DFT results

Task: estimate the DFT-r2SCAN result for Mg4FeH6 (Cmmm).
Answer: net magnetic moment μ 0.00 μB/atom

Q: What does r2SCANh give for ordered Mg0.6Cd0.4O (C2/m)?
A: The net magnetic moment μ is 0.00 μB/atom.

Task: estimate the DFT-r2SCAN result for NiCrSe2 (P-3m1).
Answer: net magnetic moment μ 0.50 μB/atom

Task: estimate the DFT-r2SCAN result for CrF2 (I4/mmm).
Answer: net magnetic moment μ 0.44 μB/atom

Task: estimate the DFT-r2SCAN result for Li2PtPb (Fm-3m).
Answer: net magnetic moment μ 0.00 μB/atom

Task: estimate the r2SCAN+U+rVV10 result for MnPt3O6 (Cmmm).
Answer: net magnetic moment μ 0.00 μB/atom

Task: estimate the DFT-PBE result for ullmannite-type BiIrTe.
Answer: net magnetic moment μ 0.00 μB/atom

Q: What does DFT-r2SCAN give for LaAg3Fe4O12 (Im-3)?
A: The net magnetic moment μ is 0.00 μB/atom.

Task: estimate the DFT-r2SCAN result for GdGa (Cmcm).
Answer: net magnetic moment μ 3.83 μB/atom

Task: estimate the LAK result for ordered Sr0.5Ca2.5P2 (C2).
Answer: net magnetic moment μ 0.00 μB/atom

Q: What does r2SCAN+rVV10 give for Ti2TaS6 (P-31m)?
A: The net magnetic moment μ is 0.00 μB/atom.

Task: estimate the DFT-r2SCAN result for Pd3Pb2S2 (I2_13).
Answer: net magnetic moment μ 0.00 μB/atom